Computed values

## Si(111) deposited on InSe(0001) (P6̄m2)
r2SCAN+rVV10 with HSE06 band edges results
valence offset (film less substrate): -0.62 eV
conduction offset (film less substrate): -0.60 eV

## I-42d CuGaSe2(110) on Fd-3m Ge(110)
DFT-HSE06 results
valence offset (film less substrate): -0.84 eV
measured: the interface of Ge with CuGaSe2: valence band offset = 0.62 eV (Ge's edge is the higher, amorphous Ge on fractured CuGaSe2, photoemission)

## AlGaAs₂(100) [zincblende (110)] deposited on HoN(100)
r2SCAN+rVV10 with HSE06 band edges results
remark: 4f levels left out
valence offset (film less substrate): 0.51 eV
conduction offset (film less substrate): 1.43 eV

## CuAlSe₂(110) deposited on Ga₂AsP(112) [zincblende (110)], coincidence cell 2
DFT-HSE06 results
remark: not checked against measurements
valence offset (film less substrate): -0.38 eV
conduction offset (film less substrate): 0.16 eV

## Mg₃P₂(110) deposited on Y₃Al₅O₁₂(110)
r2SCAN+rVV10 with HSE06 band edges results
valence offset (film less substrate): 3.41 eV
conduction offset (film less substrate): -0.60 eV

## Sr₂Nb₂O₇(010) deposited on RbNdO₂(101̄4)
r2SCAN+rVV10 with HSE06 band edges results
remark: 4f levels left out
valence offset (film less substrate): -1.62 eV
conduction offset (film less substrate): -2.36 eV

## Ca₂ZnN₂(001) deposited on Sr₂GeSe₄(100)
r2SCAN+rVV10 with HSE06 band edges results
valence offset (film less substrate): 2.02 eV
conduction offset (film less substrate): 0.98 eV

## hexagonal MoS₂(0001) deposited on cubic GaN(111)A
r2SCAN+rVV10 with HSE06 band edges results
valence offset (film less substrate): 1.91 eV
conduction offset (film less substrate): 0.35 eV

## P-1 HfZrO4(110) [baddeleyite (110)] on P42/mnm TiO2(100)
r2SCAN+rVV10 with HSE06 band edges results
valence offset (film less substrate): -0.05 eV
conduction offset (film less substrate): 1.95 eV

## CaS(100) deposited on ZnIn₂Se₄(100)
r2SCAN+rVV10 with HSE06 band edges results
valence offset (film less substrate): 1.01 eV
conduction offset (film less substrate): 2.59 eV

## F-43m GaAs(100) on F-43m BeTe(100), fit 2
r2SCAN+rVV10 with HSE06 band edges results
valence offset (film less substrate): 0.01 eV

## c-BN(110) deposited on Gd₂O₃(110)
r2SCAN+rVV10 with HSE06 band edges results
remark: 4f levels left out
valence offset (film less substrate): 0.90 eV
conduction offset (film less substrate): 1.30 eV